Computed values

Crystal; Symmetry; Case; Method; Result
GaAlN2; P3m1; density: 18, kelvin: 300, masses: electron 0.25 hole 2.75; the equilibrium of donors and electrons; "E_CBM − E_F (T = 300 K) 0.20 eV; degree of self-compensation of the dopant by native point defects 0.0 %"
aluminum nitride AlN; -; density: 18, kelvin: 300, masses: electron 0.31 hole 1.78; the equilibrium of donors and electrons; E_CBM − E_F (T = 300 K) 0.72 eV